First-principles data

1. AuSbO4 in Cc: DFT (r2SCAN) energy separation ΔE to the next valence band 0.17 eV